{"compound": "Mo(110), with half a layer of O in threefold hollows (2×1)", "system": "surface Mo atom (bonded to 10 Mo, and to O of the adsorbate; 1.2 Å below the adsorbate-free surface's top heavy atom) beside reacted Si(OEt)4 (split into C6H15O3Si (on Mo and O) and C2H5O (on Mo)), coverage 0.89 per nm²", "method": "r²SCAN+rVV10", "remark": "other products may be lower", "d_min(Mo–Mo) [Å]": 2.52, "maximum bond distance r_max(Mo–Mo) [Å]": 3.24, "Mo–O(ads) bond length [Å]": 2.35}